Ru (space group P63/mmc), N-S pair (interstitial N and S on Ru's site), 96-site supercell by PBEsol on rescaled r2SCAN geometries (remark: not checked against measurements; the interaction reaches far, so further shells and periodic images may matter; only an order of magnitude, with no vibrational entropy) → log10 of the equilibrium pairing constant (the pairs' concentration over the product of the lone atoms', all per host atom, in dilute solution at 100 °C) 13.0, log10 of the equilibrium pairing constant (the pairs' concentration over the product of the lone atoms', all per host atom, in dilute solution at 400 °C) 7.3